Calculated properties

crystal; case; theory; distance between the B-W neighbours that the load stretches most (at the highest stress) [Å]; radius of the largest void, to the nearest nucleus (at the highest stress) [Å]; largest lateral slip between neighbouring atoms (at the highest stress) [Å]
interstitial B at the Σ7 (321)[-111] symmetric tilt grain boundary in bcc W; boundary decorated with one B atom per 0.38 nm², elongated along its normal at 0 K with the cross-section held fixed, bicrystal cell of 60 sites, smallest width 5.5 Å, interboundary distance 13 Å, strain computed from the undecorated bicrystal's length; r2SCAN; 3.66; 2.4; 0.7